DFT results

Crystal & Symmetry & Functional & Result & experiment \\
\hline
NiPd3Sb2 & Cmc21 & r²SCAN & mass per unit volume 10.22 g/cm³; decomposition energy ΔE$_{d}$ (compound minus competing phases) 30 meV per atom; cohesive energy (E$_{coh}$) 4.03 eV atom⁻¹; density of states at the Fermi energy 0.26 per eV per atom & - \\
NiMn$_{31}$N$_{32}$ & I4/mmm & r²SCAN & mass per unit volume 6.26 g/cm³; decomposition energy ΔE$_{d}$ (compound minus competing phases) 8 meV per atom; cohesive energy (E$_{coh}$) 4.59 eV atom⁻¹; density of states at the Fermi energy 0.31 per eV per atom & - \\
V$_{4}$Ru$_{5}$Zn & R$\bar{3}$m & r²SCAN & mass per unit volume 9.68 g/cm³; decomposition energy ΔE$_{d}$ (compound minus competing phases) 5 meV per atom; cohesive energy (E$_{coh}$) 5.52 eV atom⁻¹; density of states at the Fermi energy 0.75 per eV per atom & - \\
As$_{4}$Te$_{4}$ & P2$_{1}$/c & r2SCAN+rVV10 & mass per unit volume 5.55 g/cm³; decomposition energy ΔE$_{d}$ (compound minus competing phases) 57 meV per atom; cohesive energy (E$_{coh}$) 2.73 eV atom⁻¹ & - \\
zirconium diselenide & R$\bar{3}$m & r2SCAN+rVV10 & mass per unit volume 4.90 g/cm³; decomposition energy ΔE$_{d}$ (compound minus competing phases) 31 meV per atom; cohesive energy (E$_{coh}$) 5.33 eV atom⁻¹ & ZrSe2 (P-3m1): density 5.47 g/cm³, cohesive energy 5.09 eV per atom (heats of formation) \\
calcium ferrite-type NaRh$_{2}$O$_{4}$ & - & r²SCAN & mass per unit volume 6.64 g/cm³; decomposition energy ΔE$_{d}$ (compound minus competing phases) -27 meV per atom; cohesive energy (E$_{coh}$) 4.53 eV atom⁻¹; density of states at the Fermi energy 0.16 per eV per atom & - \\
Zr$_{35}$Ti$_{36}$RhAl$_{36}$ & R$\bar{3}$m & r²SCAN & mass per unit volume 5.00 g/cm³; decomposition energy ΔE$_{d}$ (compound minus competing phases) 53 meV per atom; cohesive energy (E$_{coh}$) 5.02 eV atom⁻¹; density of states at the Fermi energy 0.90 per eV per atom & - \\
MgHf$_{2}$N$_{3}$ & C2/m & r²SCAN & mass per unit volume 10.42 g/cm³; decomposition energy ΔE$_{d}$ (compound minus competing phases) 29 meV per atom; cohesive energy (E$_{coh}$) 6.55 eV atom⁻¹; density of states at the Fermi energy 0.21 per eV per atom & - \\
Sc2TeO6 & P321 & r2SCAN+rVV10 & mass per unit volume 4.92 g/cm³; decomposition energy ΔE$_{d}$ (compound minus competing phases) -72 meV per atom; cohesive energy (E$_{coh}$) 5.88 eV atom⁻¹ & - \\
CuSCN & P63mc & r²SCAN & mass per unit volume 2.98 g/cm³; decomposition energy ΔE$_{d}$ (compound minus competing phases) 286 meV per atom; cohesive energy (E$_{coh}$) 4.68 eV atom⁻¹ & CuSCN (phase not stated): density 2843 kg/m³ (298 K) \\
Rb$_{2}$TiTeO$_{6}$ & R3 & r²SCAN & mass per unit volume 4.61 g/cm³; decomposition energy ΔE$_{d}$ (compound minus competing phases) 9 meV per atom; cohesive energy (E$_{coh}$) 4.62 eV atom⁻¹ & - \\
PbSn$_{4}$Te$_{5}$ & R$\bar{3}$m & r2SCAN+rVV10 & mass per unit volume 6.81 g/cm³; decomposition energy ΔE$_{d}$ (compound minus competing phases) 1 meV per atom; cohesive energy (E$_{coh}$) 3.27 eV atom⁻¹ & - \\
TiCo6Ge6 & P6/mmm & r²SCAN & mass per unit volume 8.50 g/cm³; decomposition energy ΔE$_{d}$ (compound minus competing phases) 76 meV per atom; cohesive energy (E$_{coh}$) 4.48 eV atom⁻¹; density of states at the Fermi energy 0.40 per eV per atom & - \\
Ba$_{4}$As$_{3}$ & I$\bar{4}$3d & r²SCAN & mass per unit volume 5.16 g/cm³; decomposition energy ΔE$_{d}$ (compound minus competing phases) 46 meV per atom; cohesive energy (E$_{coh}$) 3.69 eV atom⁻¹; density of states at the Fermi energy 1.24 per eV per atom & - \\
CdInSbTe & R3m & r²SCAN & mass per unit volume 5.61 g/cm³; decomposition energy ΔE$_{d}$ (compound minus competing phases) 18 meV per atom; cohesive energy (E$_{coh}$) 2.46 eV atom⁻¹ & - \\
MnFe$_{2}$Ge$_{3}$ & Cmmm & r²SCAN & mass per unit volume 7.24 g/cm³; decomposition energy ΔE$_{d}$ (compound minus competing phases) 52 meV per atom; cohesive energy (E$_{coh}$) 4.07 eV atom⁻¹; density of states at the Fermi energy 0.43 per eV per atom & - \\
Sm$_{2}$ZrS$_{5}$ & Pnma & r2SCAN+rVV10 & mass per unit volume 5.51 g/cm³; decomposition energy ΔE$_{d}$ (compound minus competing phases) -53 meV per atom & - \\
Ca3V4O13 & C2/c & r²SCAN & mass per unit volume 3.08 g/cm³; decomposition energy ΔE$_{d}$ (compound minus competing phases) 33 meV per atom; cohesive energy (E$_{coh}$) 5.99 eV atom⁻¹ & - \\
HfTi$_{2}$N$_{3}$ & P$\bar{3}$m1 & r²SCAN & mass per unit volume 8.53 g/cm³; decomposition energy ΔE$_{d}$ (compound minus competing phases) 31 meV per atom; density of states at the Fermi energy 0.36 per eV per atom & - \\
GdMn2O5 & Pbam & r2SCAN+U & mass per unit volume 6.43 g/cm³; decomposition energy ΔE$_{d}$ (compound minus competing phases) -63 meV per atom & density 6.46 g/cm³ (X-ray) \\
FeCo6Ge & P-6m2 & r²SCAN & mass per unit volume 8.97 g/cm³; decomposition energy ΔE$_{d}$ (compound minus competing phases) 158 meV per atom; cohesive energy (E$_{coh}$) 4.56 eV atom⁻¹; density of states at the Fermi energy 1.02 per eV per atom & - \\
D022-TiGa$_{3}$ & I4/mmm & PBEsol & mass per unit volume 7.01 g/cm³; decomposition energy ΔE$_{d}$ (compound minus competing phases) -50 meV per atom; density of states at the Fermi energy 0.35 per eV per atom & - \\
TaNb$_{3}$V$_{4}$O$_{20}$ & Pm & r2SCAN+rVV10 & mass per unit volume 3.56 g/cm³; decomposition energy ΔE$_{d}$ (compound minus competing phases) 15 meV per atom; cohesive energy (E$_{coh}$) 6.51 eV atom⁻¹ & - \\
Cu$_{2}$ZnIn$_{2}$S$_{5}$ & C222$_{1}$ & r²SCAN & mass per unit volume 4.63 g/cm³; decomposition energy ΔE$_{d}$ (compound minus competing phases) 3 meV per atom; cohesive energy (E$_{coh}$) 3.59 eV atom⁻¹ & - \\